Within RPBE, an individual Zr adatom at the Pt(111) B-step with triangular microfacets (remark: the same calculation in r2SCAN+rVV10 missed its lab check on metal adatoms; the adatom is metastable, as it's lower once it enters or rearranges the surface; the program warned about an electronic state) is found to have an E_ads(step foot) relative to the gas-phase atom (negative = exothermic) of -8.276 eV.
The band of the twist of SiH2 bonded to C and Si (mixed with the antisymmetric Si-C stretch of C bonded to four Si; one mode per cell) at the reacting site after the step Si2H6(g) → Si2H5* + H* (at the two atoms of one dimer (bare Si and bare C)) on bare Si(001) slab with the (2×1) reconstruction (2.4 nm² per periodic cell) was studied in GGA-PBEsol (remark: not checked against measurements; the product may have lower forms; rough, from few k-points), where its I_IR per cell (in-plane, x + y) equals 300 km/mol.